Ca2Pd4AgSb3 (space group P-4m2), Pd-site In (In_Pd) (site 1 of 3), 12.5% In by r²SCAN → unit-cell edge length a 4.422 Å, lattice parameter c 11.42 Å, ⟨dNN⟩ (dopant site, 4-fold coordination) 2.860 Å, change in average atomic volume 2.063 %
GaBAsSb (space group Pmm2), neutral Ga on the Sb site (Ga_Sb), 32-atom cell, from the pure elements by PBEsol → E_form -0.35 eV
Ti3IrRh2 (space group P4/mmm) by MACE-MPA-0 (machine-learned potential) → formation energy from the elements -0.79 eV atom⁻¹
Zr2Co2Au(100) slab (space group P4/mbm), 10.3 Å film by HSE06 (remark: doubtful: it includes the strain energy of another functional's geometry) → surface formation energy 2.06 J m-2